DFT results

Compound; Space group; Case; Method; Remark; Result
interstitial hydrogen near the interface between Si₄O₅N₂ and Si(001); -; 1.3 Å from interface 1 into the Si, q = +1: bonded to 1 Si, q = -1: bonded to 1 Si; DFT (r2SCAN); "one site in one model; one charge is only metastable; includes a wider rearrangement of the stack; a lower state of another sort isn't counted; not converged with the cell's size; its depth differs with its charge; the same calculation in HSE06 missed its lab check"; transition level above valence band of Si (0/-1) -0.44 eV
AlSb; F-43m; interstitial F; DD-RSH-CAM; "a lower state may be missing; this method missed its lab check"; "highest stable charge 1 e; lowest stable charge -1 e"
MoO₂(NH₃)Cl₂ adsorbed on the Mo/N-terminated (001) surface of β-Mo₂N; -; -; rev-vdW-DF2; -; "net Bader charge on the adsorbate -1.42 e; work function change on adsorption (one adsorbate per 1.08 nm²) -0.63 eV; highest harmonic wavenumber of the adsorbate 3483 cm-1"
a-Al₂O₃ (7.2 OH/nm²); -; "WCl5 adsorbed on a full inhibitor layer of bis(dimethylamino)dimethylsilane (bound by SiMe2(NMe2)2 + H* → SiC4H12N* + C2H7N; 1.8 per nm²), less one molecule per cell,, cell footprint 1.11 nm², gas pressure set to 10 Pa"; transition-state theory on r²SCAN+rVV10; "not checked against measurements; one patch of a glass that a learned potential made; the slab has a lower form; with estimated vibrations"; log10 of the equilibrium fractional coverage by the intact molecule, ignoring reactions (400 °C) -0.9
a-In–Ga–Zn–O with cation ratio In:Ga:Zn = 4:2:3; -; "O atom (bonded to 2 In and 1 Zn; 2.38 Å from the defect) at interstitial H (charge -1; as H on metal; nearest metals In at 1.8 Å, In at 2.2 Å, Zn at 2.4 Å, In at 2.5 Å and In at 3.1 Å)"; LAK on r²SCAN geometries; "such values missed their lab check; a learned potential made the glass; usually not the lowest form at this charge"; quadrupole coupling C_Q of ¹⁷O 4.92 MHz
atomic Br adsorbed on Si-terminated tetragonal MoSi2(112) precovered with 7.3 Si per nm²; -; 1.24 nm² cell; optB88-vdW//rev-vdW-DF2; "the same calculation in rev-vdW-DF2 missed its lab check on clean surfaces; the surface itself rearranges; the layer rearranges into a lower form than its reference; the search may have missed a lower arrangement of the layer"; "adsorption energy (negative if bound) -3.07 eV; change in adsorption energy from the clean surface (positive if weaker) 0.19 eV"
amorphous gallium-zinc oxide (1:5 Ga:Zn); -; "O atom (of a hydroxyl; neighbours Zn at 1.94 Å (which has 4 O), Zn at 2.08 Å (4 O), Zn at 2.12 Å (4 O); H at 0.967 Å; 0.97 Å from the defect) at interstitial H (charge +1; as a hydroxyl; nearest metals Zn at 2.4 Å, Zn at 2.6 Å, Zn at 2.6 Å, Zn at 2.6 Å and Zn at 2.7 Å)"; DFT (r2SCAN); "such values missed their lab check; a learned potential made the glass"; "quadrupole coupling C_Q of ¹⁷O -6.40 MHz; field-gradient asymmetry η 0.62"
4H-SiC; P63mc; Rh on C's site, 4H polytype, quasi-cubic (k) C site, charge +1, no free-carrier scattering, 1e20 defects/cm³, averaged over directions; PBEsol (partly with r²SCAN force constants) + T-matrix and Boltzmann transport; "the same calculation in r2SCAN missed its lab check on dopants that give free carriers; the defect's scattering is probably a little low; from a small supercell, whose images affect the defect strongly"; "reduction of the lattice thermal conductivity at 300 K 71 %; added thermal resistivity at 300 K 5.7 m K/kW"
the gas-phase reaction Hf(NMe2)4 + H2S → Hf(NMe2)3(SH) + HNMe2; -; -; ωB97M-V//PBE0-D3(BJ); "not checked against measurements; the reactants first form a complex; the barrier from the reactants' complex may be much higher"; "activation enthalpy at 298 K (one step, from separated reactants) -0.1 kJ/mol; Gibbs energy of activation at 298 K and 1 bar (one step, from separated reactants) 48 kJ/mol; Gibbs energy of activation at 500 K and 1 bar (one step, from separated reactants) 81 kJ/mol; Gibbs energy of activation at 700 K and 1 bar (one step, from separated reactants) 113 kJ/mol"
low-density a-InGaZnO₄ model with ρ = 4.75 g·cm⁻³; -; "Zn atom (bonded to 3 O; to 4 O without the defect; 2.31 Å from the defect) at an O vacancy holding one H (charge -1; as H on metal; the missing O was bonded to 1 In and 3 Zn; nearest metals Zn at 1.7 Å, In at 2.0 Å, Zn at 2.3 Å, Zn at 3.1 Å and Zn at 3.2 Å)"; LAK on r²SCAN geometries; "such values missed their lab check; a learned potential made the glass; it may ionize in a larger cell; metals trap two of the electrons, and in HSE06 such forms are almost never as stable as charge +1; the sign means little, as η is near 1"; quadrupole coupling C_Q of ⁶⁷Zn -41.4 MHz
a-In–Ga–Zn–O with cation ratio In:Ga:Zn = 1:2:1; -; O atom (neighbours Ga at 1.91 Å (which has 5 O), Zn at 2.00 Å (4 O), In at 2.08 Å (5 O), Zn at 2.27 Å (5 O)), quenched, defect-free, sample ID 3, 1 eV broadening applied, energy calibrant: measured ZnO peak; r²SCAN with half a core hole; "such values missed their lab check; a learned potential made the glass"; "onset of the O K-edge absorption (where the cross-section reaches 0.25 Mb) 532.03 eV; centroid of the O K-edge absorption (over 528 to 548 eV) 538.58 eV; peak energy of the O K-edge absorption (the only peak) 537.2 eV"
clean Si(100)-p(2×2) with buckled dimers; -; "O atom (bonded to C; 4.1 Å above the adsorbate-free surface's top heavy atom) of intact adsorbed W(CO)6, adsorbate coverage of 0.85 per nm²"; r²SCAN ΔSCF on r²SCAN+rVV10 geometries; "its lab check passed, but had no case like this; at best metastable, as a reacted form is lower; less sure, as electrons probably drifted into a level that the hole pulls down"; core-level O 1s binding energy (from the vacuum level of the adsorbate-free surface, calibrated to one measured line) 538.82 eV
gaseous ReF; -; -; ωB97M-V//PBE0-D3(BJ); a ground state's spin is unsure; ground-state spin multiplicity 5
a-In–Ga–Zn–O with cation ratio In:Ga:Zn = 1:1:4; -; "O atom (bonded to 2 In, 1 Ga and 1 Zn; 2.59 Å from the defect) at interstitial H (charge +1; as a hydroxyl; nearest metals Zn at 2.4 Å, Zn at 2.4 Å, Zn at 2.5 Å, Zn at 2.7 Å and Zn at 2.8 Å)"; DFT (r2SCAN); "not checked against measurements; a learned potential made the glass; without the cell's charged background, about 0.2 eV higher per unit of positive charge; with the core hole its sign may differ"; "initial-state O 1s binding-energy shift (relative to its element's mean in the defect-free film) -0.36 eV; initial-state O 1s binding-energy shift (relative to the same atom without the defect) -0.01 eV"
dissociative electron capture by gaseous VO(OH)₂ to give V(OH)₂ + O⁻; -; -; CCSD(T)//ωB97X-D3(BJ); "not checked against measurements; some of this molecule's thresholds have a large triples correction"; thermochemical threshold energy at 0 K 4.87 eV
bare TiN(100) surface; -; "bis(ethylcyclopentadienyl)ruthenium adsorbed on a full inhibitor layer of dichlorodimethylsilane (bound by SiMe2Cl2 → SiC2H6Cl* + Cl*; 1.7 per nm²), 1.78 nm² of surface per supercell"; transition-state theory on r²SCAN+rVV10; "not checked against measurements; with estimated vibrations"; "Arrhenius activation energy of molecular desorption (250 °C) 0.90 eV; log10 of the prefactor of molecular desorption in s⁻¹ (250 °C) 18.2; log10 of the rate constant of molecular desorption in s⁻¹ (150 °C) 7.5; log10 of the rate constant of molecular desorption in s⁻¹ (250 °C) 9.6; log10 of the rate constant of molecular desorption in s⁻¹ (350 °C) 10.9"